| compound | symmetry | functional | result |
|---|---|---|---|
| barium cadmium technetium oxide Ba3CdTc2O9 | P-3m1, #164 | r2SCAN meta-GGA | mean Bader charge on barium atoms 1.60 e; mean Bader charge on cadmium atoms 1.37 e; mean Bader charge on technetium atoms 2.29 e; mean Bader charge on oxygen atoms -1.20 e |
| TiPd2Ag | P4/mmm | r2SCAN meta-GGA | mean Bader charge on titanium atoms 1.57 e; mean Bader charge on palladium atoms -0.74 e; mean Bader charge on silver atoms -0.10 e |
| intermetallic RuAg2Zn5 | I4/mmm, #139 | r2SCAN meta-GGA | mean Bader charge on ruthenium atoms -0.57 e; mean Bader charge on silver atoms -0.23 e; mean Bader charge on zinc atoms 0.20 e |
| intermetallic FeRhPt2 | P4/mmm, #123 | r2SCAN meta-GGA | mean Bader charge on iron atoms 0.97 e; mean Bader charge on rhodium atoms -0.04 e; mean Bader charge on platinum atoms -0.46 e |
| titanium molybdenum germanide Ti2MoGe | P4/mmm, #123 | r2SCAN meta-GGA | mean Bader charge on titanium atoms 1.14 e; mean Bader charge on molybdenum atoms -0.99 e; mean Bader charge on germanium atoms -1.28 e |
| scandium nickel gallium silicide Sc2Ni4GaSi3 | P-4m2, #115 | r2SCAN meta-GGA | mean Bader charge on scandium atoms 1.65 e; mean Bader charge on nickel atoms -0.85 e; mean Bader charge on gallium atoms 0.14 e; mean Bader charge on silicon atoms -0.01 e |
| intermetallic Sc6PtAl5 | Cmmm, #65 | r2SCAN meta-GGA | mean Bader charge on scandium atoms 1.38 e; mean Bader charge on platinum atoms -2.42 e; mean Bader charge on aluminum atoms -1.17 e |
| C14H19NO | P21, #4 | r²SCAN+rVV10 | mean Bader charge on carbon atoms 0.14 e; mean Bader charge on hydrogen atoms 0.03 e; mean Bader charge on oxygen atoms -1.22 e; mean Bader charge on nitrogen atoms -1.31 e |
| intermetallic ScTi2Pd2In3 | Amm2, #38 | r2SCAN meta-GGA | mean Bader charge on scandium atoms 1.52 e; mean Bader charge on titanium atoms 1.29 e; mean Bader charge on palladium atoms -1.43 e; mean Bader charge on indium atoms -0.42 e |
| neptunium tin bromide NpSnBr6 | P-31c, #163 | r²SCAN+U | mean Bader charge on neptunium atoms 2.17 e; mean Bader charge on tin atoms 1.26 e; mean Bader charge on bromine atoms -0.57 e |
| copper magnesium chromium oxide Cu3MgCr4O12 | Im-3, #204 | r²SCAN+U | mean Bader charge on copper atoms 1.25 e; mean Bader charge on magnesium atoms 1.80 e; mean Bader charge on chromium atoms 1.99 e; mean Bader charge on oxygen atoms -1.13 e |
| intermetallic Ba4In3 | C2/c, #15 | r2SCAN meta-GGA | mean Bader charge on barium atoms 0.96 e; mean Bader charge on indium atoms -1.28 e |